Calculated properties

| crystal | space group | system | method | remark | result |
|---|---|---|---|---|---|
| Cs3Lu2Cl9 | R-3c, rhombohedral | - | r2SCAN+rVV10 | - | upper limit of the phonon spectrum 300 cm⁻¹; frequency of the uppermost LO branch as q → 0 298 cm⁻¹; mean phonon frequency 128 cm⁻¹; Debye temperature Θ_D based on the mean phonon frequency ⟨ω⟩ 245 K; widest phononic band gap 33 cm⁻¹; ZPE 23.8 meV/atom |
| RbBeI3 | C2/m, monoclinic | - | r2SCAN+rVV10 | without LO-TO splitting | highest Γ-point phonon frequency 466 cm⁻¹ |
| La2Cu2O2SeS | P4mm | - | r2SCAN | - | mean on-site force constant Φ_ii of La 186 N/m; mean on-site force constant Φ_ii of Cu 34 N/m; mean on-site force constant Φ_ii of O 145 N/m; mean on-site force constant Φ_ii of Se 97 N/m; mean on-site force constant Φ_ii of S 96 N/m |
| W2CoB2 | Immm, orthorhombic | - | PBEsol + SOC | - | phonon cutoff energy 86 meV |
| CuInO(PO4) | Pnma, orthorhombic | - | r2SCAN | - | rms atomic displacement of copper per Cartesian direction at 0 K 0.041 angstrom; rms atomic displacement of indium per Cartesian direction at 0 K 0.033 angstrom; rms atomic displacement of phosphorus per Cartesian direction at 0 K 0.039 angstrom; rms atomic displacement of oxygen per Cartesian direction at 0 K 0.059 angstrom |
| Bi2ScInO6 | R3, rhombohedral | - | r2SCAN | signs depend on the cell's orientation | piezoelectric matrix element e11 (stress-charge form) -0.11 C/m2; piezoelectric matrix element e14 (stress-charge form) -0.33 C/m2; piezoelectric matrix element e15 (stress-charge form) 2.52 C/m2; piezoelectric matrix element e22 (stress-charge form) 1.86 C/m2; piezoelectric matrix element e31 (stress-charge form) 3.06 C/m2; piezoelectric matrix element e33 (stress-charge form) 2.48 C/m2 |
| LiCrS2 | P-3m1, trigonal | at 300 K | r2SCAN | - | third- to second-order force ratio F_3/F_2 in percent at classical thermal displacements 16; percentage of the inverse lifetime of heat-carrying phonons due to four-phonon collisions 15; coherences' conductivity κ_C as a percentage of total lattice thermal conductivity 2 |
| Fe2MnAl | I4mm, tetragonal | - | r2SCAN | - | rate of change of the top mode's frequency with pressure 4.5 cm-1/GPa; −d ln ω_max/d ln V 1.43; minimum Grüneisen coefficient of vibrational modes with wavenumbers of at least 50 cm-1 1.43; volumetric elastic modulus 114 GPa |
| CuZnPtO4 | Imma, orthorhombic | at 600 K | r2SCAN | - | lattice contribution to the thermal conductivity 13 W/mK; κ_lat without phonon-isotope scattering 13 W/mK; phonon thermal conductivity κ_ph in grains of size 100 nm 7.4 W/mK; phonon thermal diffusivity 3.8 mm²/s; isochoric heat capacity Cv 3.46 MJ/(m³ K); heat-capacity-weighted anharmonic linewidth-to-frequency ratio in percent 2.0 |
| LaZnSbS | R-3m | - | r2SCAN+rVV10 | may be too low, without LO-TO splitting | upper limit of the phonon spectrum 296 cm⁻¹ |
| GaSiSe | R-3m, rhombohedral | - | r2SCAN+rVV10 | - | atomic volume 23 Å³/atom |
| Zn2SnGeN4 | Pmn21 | electrons | HSE06 + SOC | - | thermopower at 900 K for a doping level of 1e+18 cm⁻³ -416 μV K⁻¹; thermopower at 900 K for a doping level of 1e+19 cm⁻³ -226 μV K⁻¹; thermopower at 900 K for a doping level of 1e+20 cm⁻³ -81 μV K⁻¹ |
| Y2GeO5 | Pnma, orthorhombic | free holes | r2SCAN + SOC | - | thermopower at 900 K for a doping level of 1e+18 cm⁻³ 816 μV K⁻¹; thermopower at 900 K for a doping level of 1e+19 cm⁻³ 618 μV K⁻¹; thermopower at 900 K for a doping level of 1e+20 cm⁻³ 419 μV K⁻¹; thermopower at 900 K for a doping level of 1e+21 cm⁻³ 217 μV K⁻¹ |
| Mn3Sb4(N2H4)2(OH)2S8 | P-1 | - | r2SCAN+rVV10 | without LO-TO splitting | highest Γ-point phonon frequency 3505 cm⁻¹ |
| CoSbS | Pbca | - | r2SCAN | - | temperature derivative of the energy gap at 300 K -0.23 meV/K; zero-point motion correction to the bandgap -42 meV; band gap renormalization at 300 K -87 meV; temperature-induced bandgap shift from 0 K to 300 K -45 meV; average electronic permittivity ε_el 21.90 |
| CaSnS2F | P4/nmm | at 600 K | r2SCAN+rVV10 | metallic, and in good metals electrons carry most of the heat; the lattice part leaves out scattering by electrons, so may be too high | lattice thermal conductivity along the a axis 2.9 W/mK; κ_lat (b axis) 2.9 W/mK |